First-principles data

clean GaAs(110) surface, surface As atom (bonded to 2 Ga, and to O of the adsorbate; 0.2 Å above the adsorbate-free surface's top heavy atom) beside intact adsorbed RuO4, coverage 0.74 × 10¹⁴ cm⁻² by r2SCAN+rVV10 (remark: partly dissociated, with a bond stretched by over 18%; a bond of the surface opens) → smallest bonded As–Ga distance 2.45 Å, longest As–Ga bond 2.51 Å, r(As_surf–O_ads) 1.87 Å